DFT results

At the DFT (r2SCAN) level, the B2 YIr (221) surface (Pm-3m, cubic) shows a work function φ of 3.19 eV. According to r²SCAN+rVV10, the PbNb2S4 (0001) surface (R-3m, rhombohedral) has a work function φ of 6.05 eV. At the DFT (r2SCAN) level, the Mg2AlB5 (0001) surface (R-3m, rhombohedral) shows a work function φ of 4.78 eV. According to r²SCAN+rVV10, the Nb2Se (001) surface (P4/ncc, tetragonal) has a work function φ of 4.05 eV. According to DFT (r2SCAN), the (0001) surface of BaScHf2N4 (R-3m) has a work function φ of 2.83 eV. At the DFT (r2SCAN) level, the Zr3Ru2OsB3 (101) surface (P2/m, monoclinic) shows a work function φ of 3.81 eV. According to DFT (r2SCAN), the Zr3Ir4 (10-10) surface (R-3, rhombohedral) has a work function φ of 4.02 eV. At the r²SCAN+rVV10 level, the (10-10) surface of LiSnP (P63mc) shows a work function φ of 3.97 eV.